We ran r2SCAN+rVV10 on hexagonal Y2Pd12P7 (space group P-6, no. 174) and found that its volume is 15.3 Å³ per atom.
When Mg12Zn3GeSe16 (space group I-43m) is calculated with HSEsol, the volume is 25.5 Å³ per atom.